SevenNet-l3i5 (machine-learned potential) gives ZrTiNi₂Si₂ (space group P4̄m2) a frequency of the lowest Γ-point optical mode (negative values denote imaginary frequencies) of 124.6 cm⁻¹.
DFT-LDA gives Cd2PbSiAs4 (space group I-42m) a calculated E_g of 0.00 eV.
r²SCAN predicts that InGaAl₈As₄P₆ (space group Pm) (remark: doubtful) has an electron effective mass of 0.34 m_e.
PET-OMAD-S (machine-learned potential) predicts that Hf₂O₃ (space group C2/m) ([010] axis strained uniaxially by -1.5%) has a mean atomic volume of 12.5 Å^3/atom.